- MgZnO2 in Cmmm, orthorhombic, (001) in-plane biaxial strain of -0.5%: PET-MAD-S 1.6 (machine-learned potential) average volume per atom 12.3 Å³/atom
- Mg2PtGaO6 in R3, rhombohedral: r²SCAN+D3(BJ)-ATM average volume per atom 10.1 Å³/atom
- NaScOsH6 in F-43m, cubic: hybrid DFT (HSE06) average volume per atom 8.6 Å³/atom
- CaPdSn in P4/nmm, tetragonal: HISS average volume per atom 24.8 Å³/atom
- Ti3WPd2 in Cmmm, orthorhombic, at 1.5 GPa: hybrid DFT (HSE06) average volume per atom 15.4 Å³/atom
- Cs2SnF6 in P-3m1, trigonal: DFT-PBEsol average volume per atom 19.2 Å³/atom
- TaNi in Cmcm, orthorhombic: r²SCAN+rVV10 average volume per atom 14.2 Å³/atom
- NiPtCu8 in P4/m, tetragonal: hybrid DFT (HSE06) average volume per atom 12.2 Å³/atom